Calculations on NbPd2Al3 in P4/mmm with r²SCAN (remark: metallic, and in good metals electrons carry most of the heat) yield a carrier thermal conductivity LσT at 300 K calculated with PBEsol of 39 W/(m K), a B/G of 2.51, a speed of sound (longitudinal) of 5.96 km/s, a transverse elastic wave velocity vt of 3.04 km/s, a Debye velocity of 3.41 km/s, a Debye temperature of 411 K and a κ_min of 1.1 W/(m K).
With r²SCAN, we obtain for cubic CaLaAgGa in F-43m, No. 216 (remark: metallic, and in good metals electrons carry most of the heat) an electronic heat conductivity λe at 300 K by the Wiedemann–Franz–Lorenz law of 18 W/(m K), a B/G of 2.33, a speed of sound (longitudinal) of 3.75 km/s, a transverse elastic wave velocity vt of 1.96 km/s, a Debye velocity of 2.19 km/s, a Debye temperature of 220 K and a κ_min of 0.48 W/(m K).
Calculations on tetragonal CaNi4As3 in P4/mmm, No. 123 with r²SCAN (remark: metallic, and in good metals electrons carry most of the heat) yield an electronic heat conductivity λe at 300 K by the Wiedemann–Franz–Lorenz law of 21 W/(m K), a B/G of 2.60, a speed of sound (longitudinal) of 4.96 km/s, a transverse elastic wave velocity vt of 2.50 km/s, a Debye velocity of 2.80 km/s, a Debye temperature of 338 K and a κ_min of 0.91 W/(m K).
Calculations on tetragonal HfAgGa2 in P4/mmm, No. 123 with r²SCAN (remark: metallic, and in good metals electrons carry most of the heat) yield an electronic heat conductivity λe at 300 K by the Wiedemann–Franz–Lorenz law of 52 W/(m K), a B/G of 2.11, a speed of sound (longitudinal) of 4.34 km/s, a transverse elastic wave velocity vt of 2.34 km/s, a Debye velocity of 2.61 km/s, a Debye temperature of 301 K and a κ_min of 0.75 W/(m K).
With r²SCAN, we obtain for Y3RuAl3Sn2 in P-62m (remark: metallic, and in good metals electrons carry most of the heat) a carrier thermal conductivity LσT at 300 K calculated with PBEsol of 11 W/(m K), a B/G of 1.47, a speed of sound (longitudinal) of 5.22 km/s, a transverse elastic wave velocity vt of 3.12 km/s, a Debye velocity of 3.45 km/s, a Debye temperature of 367 K and a κ_min of 0.81 W/(m K).
With r²SCAN, we obtain for tetragonal Pt5ZnP in P4/mmm, No. 123 (remark: metallic, and in good metals electrons carry most of the heat) an electronic heat conductivity λe at 300 K by the Wiedemann–Franz–Lorenz law of 39 W/(m K), a B/G of 2.93, a speed of sound (longitudinal) of 4.48 km/s, a transverse elastic wave velocity vt of 2.17 km/s, a Debye velocity of 2.44 km/s, a Debye temperature of 294 K and a κ_min of 0.81 W/(m K).
With r²SCAN, we obtain for trigonal NbVC in P3m1, No. 156 (remark: metallic, and in good metals electrons carry most of the heat) an electronic heat conductivity λe at 300 K by the Wiedemann–Franz–Lorenz law of 26 W/(m K), a B/G of 2.82, a speed of sound (longitudinal) of 6.97 km/s, a transverse elastic wave velocity vt of 3.42 km/s, a Debye velocity of 3.84 km/s, a Debye temperature of 493 K and a κ_min of 1.4 W/(m K).
Calculations on tetragonal NbRhIr2 in P4/mmm, No. 123 with r²SCAN (remark: metallic, and in good metals electrons carry most of the heat) yield an electronic heat conductivity λe at 300 K by the Wiedemann–Franz–Lorenz law of 92 W/(m K), a B/G of 1.59, a speed of sound (longitudinal) of 5.96 km/s, a transverse elastic wave velocity vt of 3.49 km/s, a Debye velocity of 3.87 km/s, a Debye temperature of 470 K and a κ_min of 1.2 W/(m K).